Simulation summary

Calculations on RbKBa3Sr3 (Pm, No. 6) with GGA-PBE yield an electronic DOS in a window of about ±0.4 eV centered on the Fermi energy of 1.437 states/eV per atom.
Calculations on Sn substituting for Bi in La5Bi3 (P63/mcm) (16.7% Sn) with GGA-PBEsol yield an a of 9.575 angstrom, a cell parameter along the c axis of 6.621 angstrom, an average distance from the dopant site to its 11 nearest neighbors of 3.495 angstrom and a relative change in mean atomic volume of -0.157 %.
With HSE06@PBE, we obtain for a (0001) slab of quartz-type GeO2 (7.5-Å-thick slab) an ionization energy of 9.6 eV.
With DFT-LDA, we obtain for a sheet of BiSbSeTe2 (R3m, No. 160) (2 monolayers) (remark: doubtful) an electron affinity of 4.8 eV.
With LAK, we obtain for YScTa2O8 (P1, No. 1) (remark: doubtful: it includes the strain energy of another functional's geometry) a formation energy per atom of -3.5 eV per atom.
Calculations on a neutral Mo interstitial in Mo2SSe3 (P3m1) (24-atom cell, from the pure elements) with SevenNet-0 (machine-learned potential) (remark: doubtful: it includes the strain energy of another functional's geometry) yield a defect formation energy of 2.4 eV.
Calculations on Pd2SiGe (Pmc21) with GGA-PBE (remark: doubtful: it includes the strain energy of another functional's geometry) yield a formation energy per atom of -0.5 eV per atom.
Calculations on a Ti atom occupying an Al lattice site (Ti_{Al}) (site 1 of 2) in InGaAl2Se6 (P1, No. 1) (25% Ti-doped) with GGA-PBEsol yield an a of 6.771 angstrom, a b-axis length of 6.746 angstrom, a cell parameter along the c axis of 6.800 angstrom, an average distance from the dopant site to its 4 nearest neighbors of 2.446 angstrom and a relative change in mean atomic volume of 0.961 %.
Calculations on WVS4 (P-6m2, No. 187) with HSE yield a highest spin magnetic moment among all atomic sites of 1.127 μB.
Calculations on ordered Ta0.5Nb0.5S2 (Cm, No. 8) with PBE+D3(BJ) yield an a of 12.00 angstrom, a b-axis length of 3.298 angstrom, a cell parameter along the c axis of 5.725 angstrom, a ρ_calc of 5.972 g/cm³, an avg. NN distance r_NN of 2.460 angstrom and a β (conventional cell) of 99.22 degrees.
With GGA-PBEsol, we obtain for the (100) surface of ZrTiSi2 (Pmn21) (3.7 Å film) a surface energy σ of 2.1 J/m^2.
With MACE-MPA-0+D3(BJ) (machine-learned potential), we obtain for a C atom occupying a N lattice site (C_{N}) (next to 2 Si) in Hf3Si3N8 (R3, No. 146) (1 out of 16) a substitutional energy of 2.6 eV.